Computed values

- As2Se3 (arsenic triselenide) (space group R-3m): HSE06+D3 total magnetic moment per atom 0.00 Bohr magnetons per atom
- Mg2GeSe4 (space group I-42m): HSE calculated minimum direct band gap 3.21 eV [experimental value: Mg2GeSe4 (orthorhombic, Pnma): band gap 2.02 eV (single crystal)]
- (001) LiLaPd2 surface (space group Pmmn): r²SCAN electron work function 2.55 eV
- Mn3Pd7 (space group C2/m), (310) surface: r²SCAN electron work function 4.45 eV
- Mg2Al2Po5 (space group P-3m1): r2SCAN+rVV10 crystal density 6.50 g cm⁻³, formation energy with respect to competing phases 42 meV/atom, cohesive energy (E_coh) 3.04 eV atom⁻¹
- η-Mo3Co3N: GGA-PBEsol (remark: the magnetic order is undecided) total magnetic moment per atom 0.26 Bohr magnetons per atom
- Zr2Si (space group I4/mcm), (112) surface: r²SCAN electron work function 3.26 eV
- PtCdSi (space group Pnma): r²SCAN total magnetic moment per atom 0.00 Bohr magnetons per atom
- AgTi15N8 (space group Cm), spin-unpolarized: r²SCAN calculated bandgap energy 0.00 eV
- Mg2Ni2Ta2O9 (space group P-3c1), metal: Mg: r2SCAN+U onset voltage of reduction relative to magnesium 1.87 V, Mg capacity of the first reduction step 160 mAh/g, oxidative decomposition voltage relative to magnesium metal 3.07 V, theoretical Mg capacity of the first oxidation plateau 60 mAh/g
- Ag8Cu8Hg8FeGe7S32 (space group I-4): HSE calculated bandgap energy 0.00 eV
- NiAs-type PtBi (space group P63/mmc), (11-20) surface: r²SCAN hydrogen adsorption energy calculated with the r²SCAN functional -0.31 eV, sulfur adsorption energy calculated with the r²SCAN functional -0.56 eV, r²SCAN adsorption energy difference ΔE_H* − ΔE_S* 0.25 eV
- (20-21) LiNi6Si4 surface (space group P-6m2), spin-unpolarized: r²SCAN surface energy σ 1.57 J/m²
- (110) TiNb2N surface (space group P4/nmm): r²SCAN electron work function 3.97 eV
- CaCu2S2 (space group P-3m1), copper vacancy (V_Cu): the study of a defect (r2SCAN, against HSE06's band edges) ΔEf of the defect at midgap under optimal growth conditions for its formation -0.35 eV
- stannite Cu2ZnGeS4 (space group I-42m), Fe on Cu's site: r2SCAN, against HSE06's band edges donor ionisation energy (EC − ED) 0.59 eV, ionization energy of the deepest defect level, measured from the nearer band edge 0.59 eV